Simulation summary

Compound  Symmetry  Theory  Result
GdHBr  R3m  r2SCAN+rVV10  average volume per atom 20 Å^3/atom
AlKTe₂  I4̄2d, no. 122  r2SCAN+rVV10  average volume per atom 35 Å^3/atom
Bi₂ScU  R3̄m, no. 166  PBE  volumetric mass density 9.77 g/cm³; energy relative to the most stable decomposition products 67 meV/atom; E_coh 4.14 eV/atom; density of states at the Fermi level 0.73 per eV per atom
Co₄Mn₃  R3̄, no. 148  r2SCAN  enthalpy of formation -0.1 eV/atom